DFT results

HSE06 + one-dimensional multiphonon theory run on m-hafnium oxide, Sn substitutional on Hf next to a Ta substitutional on Hf, M_tot = 0 μ_B at q = -1, M_tot = 1 μ_B at q = -2, metastable state at q = -1 (remark: such values missed their lab check badly, and real capture can be far faster) finished: direct multiphonon electron capture cross-section at 300 K, charge state -1 = 4.8e-16 cm², direct multiphonon electron capture cross-section at 150 K, charge state -1 = 1.3e-16 cm², direct multiphonon electron capture cross-section at 450 K, charge state -1 = 7.7e-16 cm², electron trapping coefficient at 300 K via direct multiphonon emission, trap charge state -1 prior to capture = 4.5e-09 cm³/s, activation energy of the electron capture cross-section near 300 K, charge state -1 = 0.04 eV